First-principles data

Compound & Symmetry & Functional & Result \\
\hline
yttrium cobalt rhodium germanide (YCoRhGe$_{2}$) & #119 & r²SCAN & Y-site V$_{zz}$ -3.55 ×10²¹ V/m²; EFG asymmetry parameter η at the Y site 0.00; Co-site V$_{zz}$ -0.21 ×10²¹ V/m²; EFG asymmetry parameter η at the Co site 0.17; size of the Co NMR quadrupolar coupling C$_{Q}$ 2.15 MHz; Co NQR frequency ν$_{NQR}$ (highest line) 0.459 MHz \\
Ra2ZnAs2 & Ibam & r²SCAN+rVV10 & E$_{form}$ -1.0 eV atom⁻¹ \\